wurtzite GaN (P63mc), Mn on Ga's site next to a vacancy of Ga, charge -2, spin 3/2, about Cs symmetry, nucleus: Mn with 4 N at 1.72 to 1.99 Å, part of the defect and with the most spin | PBEsol on HSE06 geometries (remark: not checked against measurements; may be spin-contaminated) | nuclear quadrupole coupling constant of ⁵⁵Mn: 56.4 MHz
rutile stannic oxide (P4₂/mnm, no. 136), Zn-H pair (Zn_Sn–Hᵢ), charge 0, spin 1/2, about C1 symmetry, nucleus: H with 1 O at 0.98 Å, part of the defect, 2.97 Å from the atom with the most spin | PBEsol on HSE06 geometries | ¹H isotropic hyperfine coupling constant: -0.11 MHz | ¹H anisotropic hyperfine constant b (A∥ = a + 2b): 1.47 MHz | local spin population from Voronoi analysis: 0.000 electrons
the reaction CH3CH2OH* → CH3CH2O* + H* on Ru(0001) precovered with 1.3 hfac per nm², 1.59 nm² cell, hfac: hexafluoroacetylacetonate | harmonic transition-state theory on RPBE//rev-vdW-DF2 (remark: the barrier may be too high, as the path starts above the reactants' lowest state; any barrier to entering the layer is left out) | log₁₀ of the reaction probability per gas-surface collision at 300 °C, without blocking by the layer: -10.5
o-hafnium dioxide (Pca2₁, no. 29), Si-vacancy pair (Si_Hf–V_O), charge -3, spin 1/2, on the O site with 3 Hf at a mean 2.10 Å, about C1 symmetry, nucleus: O with 1 Si at 1.79 Å and 2 Hf at 2.08 to 2.11 Å, 1.79 Å from the atom with the most spin | r2SCAN on HSE06 geometries (remark: the electron may be partly the host's own; in a test radical the isotropic part was over 25% off the all-electron value) | isotropic ¹⁷O HFCC: -28.4 MHz | axial component of the ¹⁷O hyperfine tensor, (A∥ − A_iso)/2: -3.63 MHz
H-Si(111) surface with each top Si atom singly terminated, etch step (*Si)SiI3 + HI(g) → *SiH + SiI4(g) (HI breaking the last Si-Si back bond), 1.15 nm² slab model | HSE06-D3(BJ)//r2SCAN+rVV10 (remark: not checked against measurements) | reactant adsorption energy (negative if bound): -0.35 eV | reaction energy from separated reactants to separated products: 0.08 eV
α-aluminium oxide (R3̄c, no. 167), F-Ge pair (F_O–Ge_Al), charge -1, spin 1/2, about C1 symmetry, nucleus: Ge with 2 O at 1.94 to 1.95 Å, part of the defect and with the most spin | DD-PBE0 on HSE06 geometries (remark: this charge is never the stable one) | ⁷³Ge quadrupolar coupling constant: 147 MHz | local spin population from Voronoi analysis: 0.562 electrons
ZnInGaO4 (R3m), Si on In's site, ordered model, charge +1, no free-carrier scattering, 1e20 defects/cm³, 300 K, relaxation-time approximation | r2SCAN + T-matrix and Boltzmann transport (remark: this method missed its lab check on dopants that give free carriers; the defect's scattering is probably a little low; the real, disordered material conducts heat much less well) | Λ_ph at 50% cumulative κ_ph: 190 nm
R3m InGaZnO₄ with 11.1% of the Zn atoms replaced by As (1.4×10²¹ cm⁻³), crystal with Ga layers and Zn layers kept apart, neutral dopants (q = 0) in a periodic array, cell vectors fixed at the undoped r2SCAN lattice, site symmetry 1, no spin-orbit interaction | HSE06 on r2SCAN geometries (remark: not checked against measurements; another form is close in energy, and other methods may prefer it) | Fermi level relative to the conduction band minimum of the undoped host at the same electron concentration with a jellium background: 1.374 eV
the reaction HfCp(NH)Cl2* → HfCpCl2* + NH* on Hf/N-terminated HfN(100) | harmonic transition-state theory on optB88-vdW//rev-vdW-DF2 (remark: the same calculation in rev-vdW-DF2 missed its lab check on barriers) | log10 of the rate constant of the forward reaction in s⁻¹ at 200 °C: -3.7 | log10 of the rate constant of the forward reaction in s⁻¹ at 300 °C: -0.8 | log10 of the rate constant of the forward reaction in s⁻¹ at 400 °C: 1.2 | log10 of the backward rate constant in site⁻¹ s⁻¹ at 300 °C and unit coverages: 9.6
clean Cu(111) surface after addition of 6.1 S/nm², recoil ejection of S from the surface, outward normal impulse on an outermost sulfur atom bound to the surface via 3 copper neighbors, 0.66 nm² simulation cell at 0 K | PBEsol on r2SCAN geometries (remark: the same calculation in r2SCAN missed its lab check on differences between elements' cohesive energies) | energy cost of removing a neutral sulfur atom with all atomic positions fixed: 4.75 eV
dried amorphous SiO₂ substrate with exposed, strained silicon sites and 1.4 × 10¹⁴ free OH groups per cm², intact adsorbed MgCp2, areal coverage of 0.69 per square nanometer | r2SCAN on r2SCAN+rVV10 geometries (remark: one small patch, and a learned potential made the glass; the surface is metastable, as it has a lower form; partly dissociated, with a bond stretched by over 18%; at best metastable, as a reacted form is lower) | ΔVL on adsorption with respect to the adsorbate-free substrate: -0.85 eV
Ge on Ta's site in amorphous Cu50Ta50, mean over sites | PBEsol on r2SCAN geometries (remark: the same calculation in r2SCAN missed its lab check; a learned potential made the glass; only 1 site gave a value; sites were chosen for an easy hop of the host's atom) | E_a(vacancy hop) − E_a(Ta self-hop), from barrier difference minus vacancy binding: -0.12 eV
reaction Ir(MeCp)(cod)* + H* → Ir(cod)* + MeCpH* on Ir(100), MeCpH: 1-methylcyclopentadiene, cod: 1,5-cyclooctadiene | RPBE//rev-vdW-DF2 (remark: this method puts whole depositions too far uphill) | energy of reaction with all species adsorbed separately: -2.68 eV
a free-standing (001) film of 6 cation layers cut from antipolar orthorhombic (Pbca) Hf0.5Zr0.5O2, indexed on a 10.0 × 5.2 × 5.1 Å cell, Hf and Zr in alternate planes, with 2 HF taken up on each face per 53 Å² cell | one-shot HSE06 on r2SCAN+rVV10 orbitals and geometries (remark: this method missed its lab check; sensitive to the arrangement of H; the k-mesh can miss a band edge) | IP (bulk VBM, average of both sides): 8.07 eV
amorphous ternary oxide containing gallium and zinc in a mole ratio of 2 to 1, Zn atom (bonded to 4 O; 3.42 Å from the defect) at an O vacancy (charge +2; the missing O was bonded to 3 Ga; nearest metals Ga at 2.7 Å, Ga at 2.7 Å, Ga at 3.3 Å, Zn at 3.3 Å and Ga at 3.3 Å) | HSE06 on r2SCAN geometries (remark: such values missed their lab check; a learned potential made the glass) | nuclear quadrupole coupling constant C_Q of ⁶⁷Zn: 17.8 MHz
dissociation of ZrF* into Zr* and F* on the Al-terminated ZrAl₃(110) surface of the D0₂₃ phase | rev-vdW-DF2 (remark: this method missed its lab check) | transition-state energy relative to the adsorbed reactant: 1.42 eV
Sn at the coincidence interface of Cu(111) with two sheets of 2H-MoS2, areal solute density 1/1.04 nm⁻², commensurate 19:12 surface cells, θ = 6.6°, ε(MoS₂) = -0.2%, -0.2% | RPBE+D4 (remark: the same calculation in r2SCAN missed its lab check; an idealized interface, with no sites tried inside the MoS2; includes a transfer of charge that parted faces wouldn't have) | change in Griffith work of interfacial separation per solute atom (Rice-Wang, negative if embrittling), solute on the MoS₂ fracture surface: 1.50 eV
In_i in amorphous WO₃, +3 charge state, average over supercells | r2SCAN+rVV10 on r2SCAN geometries (remark: not checked against measurements; a learned potential made the glass; may be too low, as a lower state was found) | barrier to diffuse 10 Å from its lowest-energy site: 2.68 eV
gas-phase adduct of VCl₄ with N₂H₄ preceding protonolysis to V(NH₂NH)Cl₃ and HCl, multiplicity = 2 | ωB97M-V//ωB97X-D3(BJ) (remark: not checked against measurements) | enthalpy change from the free reactants at 298 K: -82.3 kJ/mol
amorphous In-Ga-Zn oxide (In:Ga:Zn = 3:1:2), Zn atom (bonded to 4 O; 3.67 Å from the defect) at an O vacancy with one H 4.4 Å away (charge -1; as H on metal; the missing O was bonded to 3 In; the metals nearest to the vacant site are In at 1.5 Å, In at 2.2 Å, Ga at 2.5 Å, In at 2.7 Å and In at 3.5 Å) | LAK on r2SCAN geometries (remark: such values missed their lab check; a learned potential made the glass; it may ionize in a larger cell; metals trap two of the electrons, and in HSE06 such forms are almost never as stable as charge +1; includes a lasting rearrangement of the glass) | nuclear quadrupole coupling constant C_Q of ⁶⁷Zn: -12.7 MHz
first-order saddle point on the gas-phase protolysis pathway from SiBr(NH₂)₃ + NH₃ to Si(NH₂)₄ + HBr, step 1 of the 2-step singlet mechanism | ωB97X-D3(BJ) | imag. freq. (abs. value): 118 cm-1 | sum of Hirshfeld charges on the atoms of the first reactant: -0.30 e
gas-phase dissociative ionization e⁻ + CrO2(OH)(OtBu) → CrO2(OtBu)⁺ + OH + 2 e⁻ | r2SCAN-D4//ωB97X-D3(BJ) (remark: not checked against measurements) | thermodynamic threshold (T = 0 K): 12.86 eV
vacancy-compensated, anion-doped Pca2₁ Hf₀.₅Zr₀.₅O₂ with C on 1.56% of anion sites and 1.56% of O sites empty, fully relaxed, single Hf₁₆Zr₁₆CO₆₂ SQS | LDA (remark: not checked against measurements) | a lattice parameter: 5.174 Å | unit-cell parameter b: 5.016 Å | lattice parameter c: 5.037 Å
4H-SiC(11̄00) with an overlayer of SiO₂, Si atom (bonded to 3 C at 1.86 to 1.88 Å; 0.0 Å from the defect's centre; 0.4 Å into the 4H-SiC from the interface) at a Si dangling bond (backed by three C) (charge 0; spin moment 1 μB; 0.4 Å into the 4H-SiC from the interface) in a stack | HSE06 ΔSCF (remark: atoms' shifts narrowly missed their lab check; one small model of the interface; the mean of any spin-split line; the frozen core made Si's shifts 12% too large in test molecules) | Si 2p CLS vs. the same atom with the defect absent: -0.01 eV